compound  theory  remark  result
Σ5 (670)/(9-20)[001] asymmetric tilt grain boundary in fcc Cu  r²SCAN  this method missed its lab check  excess energy of the grain boundary per unit area 1.066 J/m^2; excess volume per area, ΔV/A 0.32 Å
Σ11 (110)/(-7 -7 12)[1-10] asymmetric tilt grain boundary in bcc Mo  RPBE  the same calculation in r2SCAN missed its lab check  excess energy of the grain boundary per unit area 1.903 J/m^2
asymmetric Σ3 (441)/(225) grain boundary with a [1-10] tilt axis in bcc W  r²SCAN  this method missed its lab check  excess energy of the grain boundary per unit area 2.372 J/m^2; excess volume per area, ΔV/A 0.29 Å